La4PtSeS2 (P2/m), Br substituting for S (site 1 of 2), 1 in 8; r2SCAN+SOC (remark: doubtful: it includes the strain energy of another functional's geometry); substitutional energy 1.53 eV
orthorhombic Ba2Ti2Fe2As4O (Fmmm, No. 69), S_As center (next to 4 Ti), 1 in 12; PET-MAD-S 1.6 (machine-learned potential); substitutional energy -1.18 eV
tetragonal Ba2Au (I4_1/amd, No. 141), Ni_Au center, 1 in 8; PBEsol; substitutional energy 1.60 eV
Ba6Ni5O15 (R32), Pd substituting for Ni (site 2 of 3), 1 in 5; optB88-vdW (remark: doubtful: it includes the strain energy of another functional's geometry); substitutional energy 1.07 eV
stannite-type copper cadmium tin sulfide, As_Sn center, 1 in 4; r2SCAN; substitutional energy 1.73 eV
tetragonal AgInSn2 (P4/mmm, No. 123), Cd_Ag center, 1 in 9; mBEEF (remark: doubtful: it includes the strain energy of another functional's geometry); substitutional energy 0.12 eV
Zn2AlTe4 (P-42m), Ni substituting for Zn, 1 in 8; r2SCAN+rVV10; substitutional energy 0.94 eV
thortveitite-type calcium pyroarsenate (C2/m, No. 12), S_O center (site 1 of 3), 1 in 21; HSE06 (remark: doubtful: the cell's symmetry or starting geometry may have kept it from a lower structure); substitutional energy 3.59 eV